{"compound": "ScCu4Ga", "space_group": "F-43m", "method": "SCAN+rVV10", "enthalpy of formation [eV atom⁻¹]": -0.32}
{"compound": "Sn2Ge3C", "space_group": "P3m1", "method": "PBEsol", "minimum optical phonon frequency ω_min at the Γ point (imaginary modes negative) [cm-1]": 42.02}
{"compound": "ordered Sr0.5Ca0.5", "space_group": "R-3m", "system": "cell parameters taken from BaCa", "method": "r2SCAN", "basal-plane ρe-ph at room temperature [μΩ cm]": 11.29, "phonon contribution to the c-axis resistivity at room temperature [μΩ cm]": 11.37, "electron-phonon mass enhancement parameter λ": 0.175, "electron mean free path at room temperature [nm]": 14.42}
{"compound": "Li2MgTiSe4", "space_group": "P2/m", "system": "cell parameters taken from Li2MgZrSe4", "method": "r2SCAN", "mean distance to the closest neighbouring atom [Å]": 2.666, "average Ti-site bond length (6 nearest neighbors) [Å]": 2.619}
{"compound": "Pd2AuZn3", "space_group": "P4/mmm", "system": "at 2.5 GPa", "method": "LAK", "computed Eg [eV]": 0.00}
{"compound": "AuAsS2", "space_group": "Pm", "method": "SevenNet-l3i5+D3(BJ) (machine-learned potential)", "remark": "doubtful: it relaxed to a cell whose proportions differ from the given one's by over 8%", "Hill shear modulus [GPa]": 12.14, "Hill-averaged Young's modulus [GPa]": 30.98, "Poisson's ratio (Hill)": 0.276}
{"compound": "Ba2TiMn3As4O2", "space_group": "Fmmm", "method": "PBEsol+DMFT", "remark": "not the ground state", "largest persistent d-electron local moment in the paramagnet [μ_B]": 3.565, "highest instantaneous on-site magnetic moment of the d electrons [μ_B]": 3.749}
{"compound": "Hf2InN", "space_group": "P6_3/mmc", "method": "PET-OMat-S (machine-learned potential)", "bulk modulus K [GPa]": 140}
{"compound": "WTiPd4", "space_group": "P4/mmm", "method": "PBEsol", "computed Eg [eV]": 0.00}
{"compound": "ordered Ga0.75Al0.25P0.5Sb0.5", "space_group": "Pmm2", "method": "LDA", "remark": "doubtful: it includes the strain energy of another functional's geometry", "enthalpy of formation [eV atom⁻¹]": -0.23}
{"compound": "ordered Si0.5Ge0.1Sn0.4", "space_group": "R3m", "system": "at 1 GPa", "method": "r2SCAN", "remark": "without LO-TO splitting", "highest phonon wavenumber at q = 0 (without LO–TO splitting) [cm-1]": 464}
{"compound": "MgPb3Sn2Se6", "space_group": "P3m1", "method": "r2SCAN", "minimum optical phonon frequency ω_min at the Γ point (imaginary modes negative) [cm-1]": 20.36}
{"compound": "strontium hexafluorotitanate (SrTiF6)", "space_group": "R-3m", "method": "HSE06", "computed Eg [eV]": 6.69}
{"compound": "K2NiF4-type dicalcium silicate", "space_group": "I4/mmm", "system": "uniaxially strained by +1.6% along [110]", "method": "MACE-MPA-0+D3(BJ) (machine-learned potential)", "E_strained − E_unstrained [meV per atom]": 2.504, "longitudinal stress in uniaxial tension (+) or compression (−) [GPa]": 4.605}
{"compound": "ScAgSSe", "space_group": "R3m", "method": "HSE06", "atomic volume [A^3/atom]": 22.5}
{"compound": "YbPd2Si2", "space_group": "I4/mmm", "method": "r2SCAN+rVV10", "remark": "doubtful: it includes the strain energy of another functional's geometry", "enthalpy of formation [eV atom⁻¹]": -0.90}
{"compound": "CoPd5", "space_group": "P-62m", "method": "PBEsol+SOC", "density of states within about 0.2 eV of the Fermi energy [states/eV per atom]": 1.403, "largest atomic spin magnetic moment [μ_B]": 2.164, "largest absolute orbital contribution to an atom's magnetic moment [μ_B]": 0.122}
{"compound": "ordered ZnS0.4Se0.2Te0.4", "space_group": "R3m", "system": "uniaxially strained by +1.5% along [1-100]", "method": "HSE06", "atomic volume [A^3/atom]": 24.3}
{"compound": "Mg2Hg4Se5S", "space_group": "Cm", "method": "ωB97X", "computed Eg [eV]": 5.36}
{"compound": "Nb2Zn", "space_group": "P4/nmm", "method": "HSE06", "minimum optical phonon frequency ω_min at the Γ point (imaginary modes negative) [cm-1]": 72.03}
{"compound": "KLi2SbSe3S", "space_group": "Cm", "method": "r2SCAN", "volumetric mass density [g cm⁻³]": 3.452, "mean distance to the closest neighbouring atom [Å]": 2.554, "lattice parameter a [Å]": 8.781, "b [Å]": 9.898, "unit-cell edge length c [Å]": 6.530, "∠(a, c) of the conventional cell [degrees]": 131.2}
{"compound": "Mo3Mn", "space_group": "Cmmm", "method": "PBEsol", "bulk modulus K [GPa]": 261}
{"compound": "ordered AlAs0.5Sb0.5", "space_group": "Pmn2_1", "method": "r2SCAN", "lattice parameter a [Å]": 4.180, "b [Å]": 7.253, "unit-cell edge length c [Å]": 6.869, "volumetric mass density [g cm⁻³]": 3.997, "mean distance to the closest neighbouring atom [Å]": 2.516, "shortest bond length from Sb to its first coordination sphere [Å]": 2.630}
{"compound": "ScAu2NiB", "space_group": "P4/mmm", "method": "SevenNet-0 (machine-learned potential)", "atomic volume [A^3/atom]": 15.6}
{"compound": "BeMgSnSiP4", "space_group": "I-4", "method": "PET-MAD-S 1.6 (machine-learned potential)", "Hill shear modulus [GPa]": 39.51, "Hill-averaged Young's modulus [GPa]": 100.3, "C11 [GPa]": 103.2, "C12 [GPa]": 54.03, "C13 [GPa]": 54.09, "C33 [GPa]": 122.9}
{"compound": "ordered Mg0.8Zn0.2O", "space_group": "Immm", "system": "at 6 GPa", "method": "r2SCAN", "longest center-to-vertex distance in the Mg coordination polyhedron [Å]": 2.085, "volumetric change [%]": -3.166}
{"compound": "CoPt8", "space_group": "I4/mmm", "system": "at 15 GPa", "method": "PBEsol", "remark": "without LO-TO splitting", "highest phonon wavenumber at q = 0 (without LO–TO splitting) [cm-1]": 210}
{"compound": "K2CdSnS4", "space_group": "I-42m", "system": "at 3 GPa", "method": "r2SCAN+D3(BJ)-ATM", "mean electronic dielectric constant ε∞": 4.820, "mean long-wavelength refractive index": 2.196, "Δn (ne − no)": 0.273}
{"compound": "CsIrS2", "space_group": "P6_3/mmc", "method": "vdW-DF-cx", "atomic volume [A^3/atom]": 21.7}
{"compound": "Cu3PSe4", "space_group": "P-43m", "method": "PET-OMAD-S (machine-learned potential)", "bulk modulus K [GPa]": 73}
{"compound": "Rb2NaRhI4Br2", "space_group": "C2/m", "system": "at 4 GPa", "method": "r2SCAN", "remark": "without LO-TO splitting", "highest phonon wavenumber at q = 0 (without LO–TO splitting) [cm-1]": 294}
{"compound": "CsKRbBiF6", "space_group": "R3", "method": "r2SCAN+D3(BJ)-ATM", "computed Eg [eV]": 5.40}